Simulation summary

Crystal	Space group	Method	Remark	ΔEf [eV atom⁻¹]
PbAg₂IrF₈	P2/m, #10	optPBE-vdW	doubtful: it includes the strain energy of another functional's geometry	-1.67
TiWPt₂Al₄	Pmm2, #25	rMS-RPBEl	doubtful: it includes the strain energy of another functional's geometry	-0.50
Ti₆Ge₂Ta	P6̄2m, #189	DFT (r2SCAN)	-	-0.30
SbFeO₃	Pnma, #62	DFT-PBEsol	not the ground state; doubtful	-1.20
Rb2Se5	C2/m	hybrid DFT (HSE06)	-	-0.62
ZnGeH6	R-3	SevenNet-l3i5 (machine-learned potential)	-	0.25
ZnSiSbAs	I2₁2₁2₁, #24	vdW-DF3-opt2	-	-0.03
Ca₂Ge₄Se₃S₃	P2/m, #10	SevenNet-l3i5 (machine-learned potential)	-	-0.75
Fe₃CoPtNi₇	Pmmm, #47	hybrid DFT (HSE06)	-	-0.31
Y₃Rh₂ZnIn₃	P6̄2m, #189	PET-OMat-S (machine-learned potential)	-	-0.65
Zr3RhFe2Al3	P-62m	MACE-MPA-0 (machine-learned potential)	-	-0.54
Hf₃S₂Te₄	P3m1, #156	rev-vdW-DF2	-	-1.11